Formula & Space group & System & Method & Remark & Result \\
\hline
Co₂TmGe₂ & No. 139 & (100) surface, film thickness 3.9 Å & LDA+U & - & magnetic moment 0.11 μ_B/atom \\
Ag₃ScCa₂ & No. 123 & Pd_Ag center (13-fold site), dopant: Pd, 16.7% & PBEsol & doubtful: the k-mesh, or the interpolation on it, may be too coarse & DOS within ~0.4 eV of EF 0.650 states/eV per atom \\
CaGe₃S₄ & No. 6 & Hᵢ⁰ center, 32-atom simulation cell, with respect to the elemental phases & rVV10 & doubtful: the cells may differ in a second way, such as a distortion that only some of them made, so their differences needn't come from the stated change & energy of formation 1.35 eV \\
ordered GaSe₀.₅S₀.₅ & No. 164 & ultrathin sheet, number of layers: 3 & HSE06@PBE & doubtful & electron affinity (EA) 3.44 eV \\
InCuLu & No. 189 & (101̄0) surface, film thickness 12.6 Å & AM05 & doubtful: it includes the strain energy of another functional's geometry & specific surface energy 1.69 J/m^2 \\
Ga₆NP₃As₂ & No. 6 & - & PET-OMAD-S (machine-learned potential) & - & heat of formation -0.30 eV/atom \\
D022 Ni₃Ta & - & (100) surface, film thickness 3.6 Å & PBEsol & - & DOS within ~0.2 eV of EF 1.377 states/eV per atom \\
RuNbP & No. 62 & - & r²SCAN & - & mean atomic volume 14.1 Å³ per atom \\